Crystal	Space group	System	Theory	Result
Ba7Bi8TeCl40	P2	-	HSEsol	formation energy -1.6 eV/atom
Ir<sub>2</sub>Ni<sub>29</sub>O<sub>32</sub>	No. 166	-	r2SCAN+U	formation energy -1.2 eV/atom
B<sub>4</sub>Ir<sub>4</sub>Tm(100)	No. 86	-	RPBE	adsorption energy of C by RPBE 2.47 eV
half-Heusler titanium nickel stannide	-	H interstitial	r²SCAN	volume that one added H atom takes up 2.8 Å³; change of the cell's net moment with one H atom added 0.00 μB
Ca10Ti9H4O26	Pm	-	r2SCAN+U	volume 11 Å³/atom
silicon(II) sulfide	No. 63	-	r2SCAN+rVV10	net magnetic moment 0.0 μB/atom
Al<sub>16</sub>Ir<sub>19</sub>Si<sub>26</sub>	No. 5	-	r²SCAN	shear modulus 74 GPa; Young's modulus 196 GPa
Cu<sub>2</sub>GeSSe<sub>2</sub>(010)	No. 44	-	r²SCAN	surface energy 0.3 J/m2